DFT results

| Formula | Space group | System | Method | Result |
|---|---|---|---|---|
| Ag2Pd(SO4)2 | P-1 | (011) surface, ending in Ag over O, from the bulk band edges | HSE06 | EA 3.84 eV |
| MgPd5Te | P4/mmm, tetragonal | (1 0 1) surface plane, top layer a half layer of Pd, then Pd and Pd | r2SCAN | perpendicular relaxation of the outermost palladium atoms away from the slab's central plane -0.25 Å |